Computed values

gaseous SiH(NHtBu), name: (tert-butylamido)hydridosilicon | CCSD(T)//ωB97X-D3(BJ) (remark: not checked against measurements) | vertical ionization energy 8.38 eV | IP_ad 7.99 eV
low-density a-InGaZnO4 (ρ = 4.75 g/cm³), O atom (bonded to 1 In, 1 Ga and 2 Zn at 1.86 to 2.19 Å), sample 3, generated by quenching, no defect introduced | r2SCAN with semicore states (remark: such values missed their lab check; a learned potential made the glass; the sign means little, as η is near 1) | ¹⁷O C_Q 1.73 MHz
amorphous In-Ga-Zn oxide (In:Ga:Zn = 4:1:1), O atom (bonded to 3 In and 1 Ga; 2.66 Å from the defect) at an O vacancy holding one H (charge +1; as H on metal; the missing O was bonded to 2 In, 1 Ga and 1 Zn; nearest metals Ga at 2.0 Å, Zn at 2.2 Å, In at 2.4 Å, In at 2.6 Å and In at 2.8 Å) | DFT (r2SCAN) (remark: not checked against measurements; a learned potential made the glass; without the cell's charged background, about 0.2 eV higher per unit of positive charge; with the core hole its sign may differ) | initial-state chemical shift of the O 1s binding energy from its mean in the defect-free film 0.07 eV | initial-state O 1s core-level binding energy shift relative to the same atom in the defect-free structure 0.16 eV
hexagonal Ta2N [P-31m], structure optimized with r2SCAN | PBEsol + Boltzmann transport with a constant mean free path (remark: the same calculation in r2SCAN missed its lab check; so anisotropic that a polycrystal's value can lie far from the mean) | apparent charge-carrier density from the modulus of the mean Hall constant at 295 K 17.2 ×10²² cm⁻³ | μ_Hall/ℓ (T = 295 K, MFP ℓ in nm) 0.225 cm2/V·s
the Si vacancy on Si/Ti-terminated FeB-type TiSi(010), ideal cut | RPBE (remark: the same calculation in r2SCAN missed its lab check on pure metals' adatoms; uses lower magnetic states in which it wasn't relaxed; this ideal face wouldn't be stable in equilibrium) | migration energy along [001] 2.19 eV | total activation energy of diffusion (E_form + E_mig) in the [001] direction, stoichiometric crystal at 300 °C 3.49 eV | energy barrier to migration at right angles to [001] 1.00 eV | diffusion activation energy normal to [001], including the defect formation energy, for the stoichiometric crystal at 300 °C 2.30 eV
initial intermediate in the scission of the Si-N bond of SiF3-NH2, a molecular model of silicon nitride, by HF(aq), 3 further explicit waters, etchant at 1 mol/L, associative path; at this point: adduct | B3LYP-D4/C-PCM | interatomic distance r(Si-N) for the bond to the departing group 1.749 angstrom
gas-phase reaction Ba(iPr-fmd)2 → Ba(iPr-fmd) + iPr-fmd, iPr-fmd: N,N'-diisopropylformamidinato | PBE0-D3(BJ) | shortest Ba–N bond distance to the departing ligand in the reactant 2.590 angstrom | longest Ba-N bond length to the leaving ligand in the reactant 2.674 angstrom | total Mayer-Wiberg bond order to the leaving ligand 0.34 | net Bader charge on the leaving group in the reactant -0.80 e | De to unrelaxed fragments 408 kJ/mol
amorphous ternary oxide containing gallium and zinc in a mole ratio of 1 to 2, Zn atom (bonded to 4 O; 2.94 Å from the defect) at an O vacancy holding one H (charge -1; as H on metal; the missing O was bonded to 4 Zn; nearest metals Zn at 1.6 Å, Zn at 1.8 Å, Zn at 1.9 Å, Zn at 2.1 Å and Zn at 2.9 Å) | DFT (r2SCAN) (remark: such values missed their lab check; a learned potential made the glass; it may ionize in a larger cell; metals trap two of the electrons, and in HSE06 such forms are almost never as stable as charge +1) | zinc-67 quadrupolar coupling C_Q 18.8 MHz | quadrupole asymmetry parameter η 0.64
transition state for B diffusion into Al-terminated RuAl(100), B areal density 1.4 × 10¹⁴ cm⁻², lowest-energy subsurface site no deeper than 2.15 Å ↔ lowest-energy site at 2.15–4.3 Å depth | rev-vdW-DF2 | B local-mode frequency, lower of two normal to the migration path, host frozen 425 cm^-1 | upper transverse-mode frequency of boron in the rigid-lattice approximation 933 cm^-1
amorphous Al2O3 with 7.2 OH per nm², reaction O-H* + MoCp2H2 → O-MoH2(C5H5)* + CpH (MoCp2H2 = bis(cyclopentadienyl)dihydridomolybdenum) at a full inhibitor layer of (dimethylamino)trimethylsilane (bound by SiMe3(NMe2) + H* → SiC3H9* + C2H7N; 2.7 per nm²), less one molecule per cell,, 1.11 nm² cell | r2SCAN+rVV10 (remark: one patch of a glass that a learned potential made; the slab has a lower form) | net Bader charge of the reacting O atom at the TS -1.32 e | net Bader charge of the reacting H atom at the TS 0.38 e | net Bader charge of the reacting Mo atom at the TS 1.57 e | net Bader charge of the reacting C atom at the TS -0.17 e
SiO2(101) (α-cristobalite, single SiOH: 4.9 nm⁻²), Si atom (in C3H10NOSi; bonded to O, N and C, and to O of the surface) of the adsorbed product of the step O-SiMe2(NMe2)* + H2O → O-SiMe(NMe2)(OH)* + CH4 (earlier: SiMe2(NMe2)2 binds at O-H and loses NMe2 as HNMe2), 0.61 nm⁻² coverage | r2SCAN on r2SCAN+rVV10 geometries (remark: the product may have lower forms) | Bader charge on Si in the ground state 3.07 e | Q_Bader of Si (final state, incl. core-hole charge) 2.92 e | Bader electrons gained by the adsorbate upon core-hole creation (overestimates the charge transfer) 0.21
isolated HfO2(111) slab of 5 cation planes constructed from the rhombohedral R3 phase, indexed on a 5.1 × 5.1 × 5.1 Å cell, at +1.5% biaxial strain, bare, faces named by its polarization as cut | LDA on r2SCAN+rVV10 geometries (remark: not checked against measurements; the film left that phase as it relaxed, and what it became depends on the search) | surface excess energy per unit area, averaged over both sides and referenced to the equally strained crystal 1.130 J m⁻² | E − E_bulk(monoclinic P21/c, unstrained) 538.5 meV per cation | vacuum level on the side the polarization points toward minus that on the opposite side -1.90 eV
clean Rh(111), Cl atom (in ClSi; bonded to Si) of reacted SiCl2 (split into ClSi (on Rh) and Cl (on Rh)), 1.01 nm⁻² coverage | r2SCAN on r2SCAN+rVV10 geometries (remark: other products may be lower) | Bader charge on Cl in the ground state -0.73 e | Q_Bader of Cl (final state, incl. core-hole charge) -0.08 e | Bader electrons gained by the adsorbate upon core-hole creation (overestimates the charge transfer) 0.91
GaCl3-adsorbed slab of hydroxylated β-Ga2O3(010) with 5.8 terminal OH and 5.8 bridging OH per nm², intact molecule, surface coverage 0.73 nm^-2 | HSE06-D3//r2SCAN+rVV10 (remark: not checked against measurements; counts from the monomer, though the vapour can be largely dimers) | adsorption energy E_ads (negative = exothermic) -1.98 eV
orthorhombic ReTaSi [Ima2], r²SCAN meta-GGA geometry, axes labelled b, a, c from longest to shortest | HSE06 + Boltzmann transport with a constant relaxation time (remark: the same calculation in r2SCAN missed its lab check on Hall coefficients for a constant mean free path) | ordinary Hall effect (OHE) coefficient in a weak a-axis magnetic field at 295 K (negative for electrons) 6.53 ×10⁻¹⁰ m³/C | low-field Hall coefficient R0 for H ∥ b at T = 295 K -11.1 ×10⁻¹⁰ m³/C | ordinary part of the weak-field Hall coefficient at 295 K for H//c (RH < 0 if electron-like) 5.99 ×10⁻¹⁰ m³/C | ordinary Hall effect (OHE) coefficient averaged over orientations at 295 K (weak field, negative for electrons) 0.484 ×10⁻¹⁰ m³/C
amorphous ternary oxide containing indium and zinc in a mole ratio of 1 to 2, In atom (bonded to 6 O; 3.34 Å from the defect) at an O vacancy holding two H (charge 0; as two H on metals; the missing O was bonded to 4 In; nearest metals In at 2.3 Å, In at 2.6 Å, In at 2.6 Å, In at 2.8 Å and Zn at 3.0 Å) | LAK on r2SCAN geometries (remark: such values missed their lab check, which had only other elements; a learned potential made the glass; the sign means little, as η is near 1) | ¹¹⁵In C_Q 199 MHz